Computed values

With r2SCAN+rVV10, we obtain for ZrCp(NMe2)3 adsorbed on bare monoclinic HfO2(001) (associative (non-dissociative) adsorption at 0.95 nm⁻²) (remark: partly dissociated, with a bond stretched by over 18%; the surface is metastable, as it has a lower form; a bond of the surface opens) a shortest bond from adsorbate Zr to surface O of 2.23 Å, a shortest bond from adsorbate N to surface Hf of 2.17 Å, a largest change in Zr-N bond length on adsorption of 0.497 Å, a largest change in Zr-C bond length on adsorption of 0.067 Å and a largest change in C-N bond length on adsorption of 0.037 Å.